Computed values

We ran PET-OMat-S (machine-learned potential) on HgTl2PbBr4 in C2/m (-1.5% biaxial strain in the (010) plane) and found that its strain energy is 1.032 meV per atom and its mean in-plane stress σ$_{∥}$ (positive = tensile) is -0.309 GPa.
We ran DFT (r2SCAN) on Al$_{2}$GaB$_{2}$N$_{5}$ in R3m, no. 160 (-2.25% equibiaxial strain in (0001), other strain components zero) and found that its strain energy is 17.76 meV per atom and its mean in-plane stress σ$_{∥}$ (positive = tensile) is -14.46 GPa.
We ran PET-OMat-S (machine-learned potential) on face-centered tetragonal indium (under biaxial strain of +3% in the (100) plane) and found that its strain energy is 4.714 meV per atom and its mean in-plane stress σ$_{∥}$ (positive = tensile) is -0.584 GPa.
When Ga$_{3}$In$_{2}$P$_{4}$Sb in R3m, no. 160 (under biaxial strain of +1.6% in the (0001) plane) is calculated with PET-MAD-S 1.6 (machine-learned potential), the strain energy is 5.046 meV per atom and the mean in-plane stress σ$_{∥}$ (positive = tensile) is 2.077 GPa.
When ZrLiNaSe$_{3}$ in C2/m, no. 12 (under biaxial strain of -1.6% in the (001) plane) is calculated with PET-MAD-S 1.6 (machine-learned potential), the strain energy is 3.219 meV per atom and the mean in-plane stress σ$_{∥}$ (positive = tensile) is -1.476 GPa.
We ran optB88-vdW on Hg$_{2}$LiBSe$_{4}$ in I$\bar{4}$, no. 82 (under biaxial strain of +1.5% in the (001) plane) and found that its strain energy is 1.821 meV per atom and its mean in-plane stress σ$_{∥}$ (positive = tensile) is 0.775 GPa.
When In$_{2}$ScYN$_{4}$ in P4/mmm, no. 123 (under biaxial strain of +3.6% in the (001) plane) is calculated with MS-PBEl, the strain energy is 27.00 meV per atom and the mean in-plane stress σ$_{∥}$ (positive = tensile) is 9.159 GPa.
When MAX-phase niobium gallium carbide (under biaxial strain of -0.75% in the (0001) plane) is calculated with MACE-MPA-0 (machine-learned potential), the strain energy is 1.377 meV per atom and the mean in-plane stress σ$_{∥}$ (positive = tensile) is -2.018 GPa.
When alpha-tin (uniaxial strain ∥ [001]: +1.6%) is calculated with PET-OMat-S (machine-learned potential), the strain energy is 0.862 meV per atom and the uniaxial tensile stress (negative in compression) is 0.463 GPa.
We ran SevenNet-0 (machine-learned potential) on tantalum pentoxide (Ta$_{2}$O$_{5}$) in C2/m, no. 12 (under biaxial strain of -2% in the (100) plane) (remark: doubtful: it relaxed to a cell whose proportions differ from the given one's by over 8%) and found that its strain energy is 5.220 meV per atom and its mean in-plane stress σ$_{∥}$ (positive = tensile) is -2.239 GPa.
We ran DFT (r2SCAN) on Ga$_{2}$In$_{2}$As$_{3}$Sb in P3m1, no. 156 (under biaxial strain of -0.5% in the (0001) plane) and found that its strain energy is 0.524 meV per atom and its mean in-plane stress σ$_{∥}$ (positive = tensile) is -0.626 GPa.
We ran optB88-vdW on cubic perovskite barium zirconate (uniaxial strain ∥ [001]: +2%) and found that its strain energy is 4.749 meV per atom and its uniaxial tensile stress (negative in compression) is 4.880 GPa.